Relaxed structures from a DFT study of these cases:
- an In dangling bond (backed by two P and one O) with added F near the interface of Al2O3 on In-terminated InP(001)
- an In dangling bond (backed by two P and one O) near the interface of Al2O3 on In-terminated InP(001)

They can include metastable forms and reference structures, such as a clean host or a free molecule. Learned potentials proposed many of the starting structures, and made any amorphous part.

A periodic cell (Al58FH2In56O98P48, net moment 1 μB), relaxed in HSE06:
263
Lattice="11.8136 0 0 0 11.8136 0 0.3338 0.4991 31.6408" pbc="T T T"
In 0.507 0.136 0.061
In 8.964 3.058 0.127
O 7.86 10.828 0.095
In 2.741 3.322 0.217
In 11.478 6.321 0.159
In 6.065 0.049 0.415
In 8.913 9.233 0.891
In 2.926 9.102 0.971
P 4.509 4.753 1.55
P 7.408 1.779 1.698
P 10.259 4.658 1.664
P 1.537 1.717 1.803
P 1.342 7.436 1.824
P 7.309 7.482 1.751
P 10.628 10.783 1.851
P 4.535 10.659 2.011
In 11.784 3.195 3.127
In 5.887 3.277 3.136
In 8.957 0.31 3.203
In 3.043 6.089 3.181
In 8.836 6.095 3.238
In 5.974 9.016 3.315
In 11.845 9.122 3.306
In 2.967 0.339 3.37
P 1.469 4.659 4.61
P 4.524 1.79 4.739
P 10.37 1.786 4.725
P 7.375 4.642 4.731
P 4.386 7.641 4.718
P 10.34 7.592 4.697
P 7.486 10.567 4.664
P 1.539 10.577 4.776
In 2.868 3.169 6.091
In 5.974 6.241 6.114
In 5.988 0.219 6.158
In 11.832 0.26 6.183
In 8.892 3.209 6.219
In 11.85 6.137 6.152
In 8.916 9.099 6.19
In 2.992 9.129 6.258
P 4.218 4.902 7.438
P 7.519 1.612 7.633
P 1.52 1.708 7.676
P 10.398 4.673 7.674
P 1.49 7.623 7.661
P 7.432 7.63 7.673
P 10.416 10.543 7.665
P 4.512 10.585 7.684
F 5.176 3.874 8.296
In 8.939 6.162 9.149
In 3.008 0.229 9.157
In 8.966 0.179 9.171
In 11.86 3.18 9.166
In 2.915 6.217 9.221
In 5.968 9.096 9.177
In 11.857 9.09 9.17
In 6.581 2.575 9.788
P 1.516 10.569 10.632
P 4.414 1.653 10.725
P 10.415 1.692 10.655
P 1.502 4.674 10.654
P 7.519 4.745 10.711
P 4.5 7.598 10.65
P 10.41 7.609 10.658
P 7.454 10.546 10.656
In 2.976 3.206 12.128
In 8.986 3.22 12.145
In 2.973 9.061 12.077
In 8.911 9.057 12.129
In 5.988 0.219 12.152
In 11.88 0.225 12.16
In 11.866 6.141 12.171
In 5.992 6.159 12.175
P 4.47 10.505 13.517
P 1.502 1.769 13.622
P 7.475 1.759 13.581
P 4.489 4.65 13.594
P 1.526 7.636 13.636
P 10.356 10.549 13.613
P 10.439 4.646 13.679
P 7.504 7.585 13.677
In 3.044 0.235 14.925
In 5.996 9.15 15.007
In 8.922 0.284 15.074
In 5.956 3.167 15.081
In 3.01 6.111 15.057
In 11.771 9.037 15.122
In 11.859 3.182 15.212
In 8.966 6.072 15.191
P 1.415 10.737 16.383
P 4.642 1.469 16.459
P 4.607 7.57 16.46
P 7.288 10.761 16.48
P 7.433 4.572 16.643
P 1.581 4.694 16.608
P 10.4 1.64 16.665
P 10.502 7.454 16.743
In 2.961 9.103 17.453
In 8.813 9.104 17.547
In 3.043 2.92 17.667
In 6.322 6.421 17.973
In 0.315 0.434 18.181
In 8.823 2.968 18.168
O 1.483 7.944 18.368
In 6.037 0.336 18.462
In 0.48 6.156 18.465
O 7.288 8.099 18.602
O 1.492 2.026 18.785
O 7.75 1.395 19.153
O 4.413 3.304 19.168
H 9.583 4.035 19.292
O 2.674 10.127 19.309
O 8.611 10.219 19.36
O 3.329 5.966 19.685
O 4.305 0.666 19.76
Al 1.299 8.991 19.752
O 5.62 10.242 19.811
O 0.656 4.584 19.912
Al 7.121 9.284 19.919
Al 4.553 4.807 20.012
O 6.026 5.813 19.967
O 11.409 9.337 20.005
O 11.503 11.781 20.094
Al 1.087 2.909 20.243
Al 10.077 10.643 20.331
Al 3.96 10.832 20.325
O 11.694 6.932 20.627
Al 4.347 2.217 20.75
Al 7.925 1.41 20.963
O 11.375 2.455 21.01
O 6.214 2.168 21.131
O 2.234 8.313 21.103
O 2.558 2.918 21.232
Al 3.034 6.785 21.155
O 9.489 0.438 21.336
Al 0.39 5.481 21.398
O 7.117 8.218 21.383
Al 6.154 6.7 21.537
Al 10.935 8.325 21.5
O 4.71 3.998 21.596
O 9.535 9.527 21.605
O 8.493 3.048 21.699
Al 11.334 0.785 21.796
O 3.147 10.635 21.985
Al 10.217 3.241 22.134
Al 6.652 3.661 22.129
O 2.054 5.629 22.141
O 4.493 6.886 22.14
O 7.265 11.95 22.145
O 4.236 1.153 22.345
O 10.87 4.874 22.403
O 1.2 0.891 22.549
Al 3.016 4.06 22.594
O 6.872 5.427 22.551
O 9.821 7.373 22.63
Al 2.123 9.243 22.624
Al 8.431 8.554 22.676
O 0.306 9.039 22.681
Al 5.911 1.061 22.813
Al 8.911 11.509 23.01
Al 2.813 12.119 22.995
O 10.806 11.45 23.203
O 10.925 2.288 23.451
O 6.451 2.662 23.575
Al 10.188 6.01 23.65
O 1.562 3.707 23.767
O 2.846 8.088 23.781
O 4.094 4.734 23.876
O 8.497 9.97 23.851
Al 0.98 2.023 23.953
Al 3.772 6.547 23.974
O 7.561 7.698 24.022
Al 11.731 10.209 23.973
O 8.772 1.1 24.16
Al 7.167 6.01 24.248
O 1.746 10.317 24.228
O 2.739 1.21 24.543
O 8.869 5.191 24.451
O 6.095 0.425 24.587
O 11.661 6.345 24.596
Al 7.271 1.726 24.799
Al 1.128 5.092 24.864
O 5.267 6.836 24.861
Al 10.227 1.641 25.108
Al 2.356 8.957 25.242
Al 8.129 8.953 25.285
O 12.012 1.427 25.416
Al 4.979 4.545 25.388
O 6.718 4.755 25.417
O 2.56 5.943 25.383
O 10.955 9.56 25.41
O 6.318 9.568 25.588
O 9.4 7.589 25.754
Al 8.45 4.13 25.903
Al 11.316 7.759 25.87
O 10.149 3.322 25.983
Al 5.367 8.163 26.049
Al 3.643 1.39 26.059
O 4.556 2.959 26.131
Al 6.039 11.243 26.06
O 7.769 2.496 26.24
O 0.99 4.282 26.45
O 1.201 8.307 26.374
O 3.687 8.746 26.354
O 9.685 0.47 26.499
O 4.53 11.819 26.745
O 8.552 9.726 26.886
Al 10.229 10.521 26.878
Al 0.709 0.977 26.997
O 4.453 5.32 27.006
Al 2.573 5.085 27.136
Al 11.367 3.592 27.241
O 11.053 6.537 27.199
Al 9.289 6.647 27.235
O 6.522 7.457 27.245
O 12.023 11.177 27.237
O 2.349 1.434 27.305
O 8.6 5.055 27.439
O 6.895 12.09 27.409
Al 8.381 1.296 27.594
Al 2.559 8.083 27.737
Al 4.765 3.645 27.888
O 11.503 1.999 28.047
O 1.891 6.424 28.105
Al 7.632 8.865 28.244
Al 5.514 6.326 28.257
O 3.027 3.792 28.361
O 10.783 9.432 28.412
O 4.12 7.547 28.527
Al 5.35 12.179 28.527
O 4.846 2.08 28.627
O 6.114 4.629 28.635
Al 12.052 6.135 28.555
O 6.07 9.684 28.63
O 8.811 7.48 28.655
O 8.518 2.688 28.755
O 11.642 4.433 28.819
O 1.97 9.528 28.839
Al 0.379 10.371 28.766
Al 3.029 1.924 28.932
Al 7.838 4.261 28.903
O 9.18 12.143 29.045
O 3.658 11.949 29.327
Al 10.637 1.225 29.417
Al 5.143 8.552 29.554
Al 9.985 8.409 29.664
O 8.456 9.552 29.745
O 11.449 7.115 29.806
O 6.072 7.084 29.929
Al 2.998 10.504 29.948
O 11.768 11.713 29.897
Al 8.007 11.212 29.978
O 6.415 12.042 30.013
O 1.707 2.15 30.137
Al 0.543 3.494 30.171
O 8.077 4.832 30.614
O 10.878 2.494 30.719
O 4.14 9.371 30.695
H 4.257 3.041 30.846
O 1.26 4.732 31.198
O 10.352 8.456 31.416
O 2.095 10.84 31.41
In 6.764 6.217 31.638
